Calculated properties

r2SCAN+U predicts that Ruddlesden-Popper Sr<sub>3</sub>Fe<sub>2</sub>O<sub>6</sub> (absolute temperature 600 K) has a lattice thermal conductivity (a) of 2.9 W/(m K), a lattice thermal conductivity (b) of 2.9 W/(m K) and a lattice thermal conductivity (c) of 2.2 W/(m K).

DFT (r2SCAN) predicts that orthorhombic La<sub>3</sub>YV<sub>4</sub>O<sub>16</sub> (space group C222) (absolute temperature 600 K) has a lattice thermal conductivity (a) of 3.3 W/(m K), a lattice thermal conductivity (b) of 2.7 W/(m K) and a lattice thermal conductivity (c) of 2.6 W/(m K).

DFT (r2SCAN) predicts that rhombohedral Y<sub>3</sub>InO<sub>6</sub> (space group R-3) (absolute temperature 300 K) has a lattice thermal conductivity (a) of 13 W/(m K), a lattice thermal conductivity (b) of 13 W/(m K) and a lattice thermal conductivity (c) of 12 W/(m K).

DFT (r2SCAN) predicts that monoclinic Na<sub>2</sub>Dy<sub>2</sub>B<sub>2</sub>TeO<sub>10</sub> (space group P2<sub>1</sub>/c) (absolute temperature 600 K) has a lattice thermal conductivity of 1.8 W/(m K), an isotopically pure lattice thermal conductivity of 1.9 W/(m K), a lattice thermal conductivity in 100 nm grains of 1.6 W/(m K), a lattice thermal diffusivity of 0.60 mm²/s, an isochoric heat capacity of 3.04 MJ/(m³ K) and a heat capacity weighted anharmonic linewidth percent of frequency of 5.4.